Simulation summary

compound  symmetry  system  method  remark  result
cubic K3Sb  -  -  optB88-vdW  -  lowest Γ-point phonon frequency excluding acoustic modes (imaginary reported as negative) 66.41 1/cm
CsCl-type AlRu  -  cell parameters taken from RuGa  GGA-PBE  without LO-TO splitting  highest phonon wavenumber at q = 0 (without LO–TO splitting) 294 1/cm
Ge3SnTe4  Cmmm, orthorhombic  -  GGA-PBEsol  -  ΔHf -0.2 eV per atom
Au4P4PbSi  Amm2, orthorhombic  -  r2SCAN+SOC  -  DOS at the Fermi level 0.256 states/eV per atom